Computed values

Task: estimate the r2SCAN+rVV10 result for triclinic TcHgTl2Cl8 (P-1, No. 2).
Answer: band centre from the valence band top (filled shells, Tc 4d) -2.94 eV, electrons per atom (filled shells, Cl 3p) 5.4 and band centre from the valence band top (filled shells, Cl 3p) -2.32 eV

Task: estimate the r2SCAN result for NaCl-type gallium(II) telluride.
Answer: absorption of a small sphere in water (400 to 700 nm) 14 μm²/μm³ and absorption of a small sphere in water (700 to 1350 nm) 9.9 μm²/μm³